Calculated properties

## Mg15Rh3CuHg2 [C2/m]
DFT (PBEsol) results
average distance between Cu and its 12 nearest neighbours: 3.002 angstrom
average distance between Hg and its 12 nearest neighbours: 3.070 angstrom

## monoclinic PtCo2CuRuAl5 [Cm, #8]
r2SCAN meta-GGA results
average distance between Cu and its 12 nearest neighbours: 2.610 angstrom
average distance between Ru and its 12 nearest neighbours: 2.624 angstrom

## monoclinic Ni8Cu3 [C2/m, #12]
DFT (PBEsol) results
average distance between Cu and its 12 nearest neighbours: 2.475 angstrom